An In atom (bonded to 4 O; 3.32 Å from the defect) at interstitial H (charge +1; as a hydroxyl; nearest metals In at 2.6 Å, In at 2.8 Å, In at 2.9 Å, In at 2.9 Å and In at 3.1 Å) in amorphous In-Zn-O with In:Zn = 5:1 was studied in r2SCAN (remark: such values missed their lab check, which had only other elements; a learned potential made the glass), where its ¹¹⁵In NQCC (C_Q) equals 185 MHz and its asymmetry parameter of the nuclear quadrupole interaction equals 0.62. An In atom (bonded to 6 O; 3.39 Å from the defect) at an O vacancy (charge 0; the missing O was bonded to 2 In and 2 Zn; nearest metals In at 1.6 Å, In at 1.9 Å, Zn at 2.3 Å, Zn at 2.7 Å and Zn at 2.9 Å) in amorphous InGaZnO_x (In/Ga/Zn molar ratio 5/1/6) was studied in r2SCAN (remark: such values missed their lab check, which had only other elements; a learned potential made the glass), where its ¹¹⁵In NQCC (C_Q) equals -118 MHz and its asymmetry parameter of the nuclear quadrupole interaction equals 0.56.